First-principles data

r²SCAN on r²SCAN+rVV10 geometries predicts that a surface Ir atom (bonded to 9 Ir, and to N of the adsorbate; 1.2 Å below the adsorbate-free surface's top heavy atom) beside intact adsorbed NH on Ir(111), with a quarter layer of O in fcc hollows (2×2) (coverage 0.98 per nm²) has an initial-state Bader charge of Ir (no core hole) of 0.16 e and an Ir Bader charge (core-hole state, incl. hole charge) of 0.00 e.

r2SCAN predicts that Ir diffusing interstitially in hexagonal Ti3SiC2 in P63/mmc, hexagonal has a Q_Bader(Ir), lowest-energy state of -2.20 e, a magnetic moment of Ir in the lowest-energy state of 0 μ_B, a relaxation volume in the lowest-energy state of 13.4 Å³, a closest Ir-Si contact in the lowest-energy structure of 2.30 Å and a closest Ir-Ti contact in the lowest-energy structure of 2.54 Å.

r2SCAN predicts that Ir migration by the vacancy mechanism in TiC in Fm-3m (on Ti's site, paired with a vacancy of Ti) has a Q_Bader(Ir), lowest-energy state of 0.23 e, a magnetic moment of Ir in the lowest-energy state of 0 μ_B, a relaxation volume in the lowest-energy state of -2.3 Å³ and a closest Ir-C contact in the lowest-energy structure of 2.11 Å.

r2SCAN predicts that Ir diffusing interstitially in trigonal V2N in P-31m, trigonal has a Q_Bader(Ir), lowest-energy state of -1.86 e, a magnetic moment of Ir in the lowest-energy state of 0 μ_B, a relaxation volume in the lowest-energy state of 20.0 Å³ and a closest Ir-V contact in the lowest-energy structure of 2.20 Å.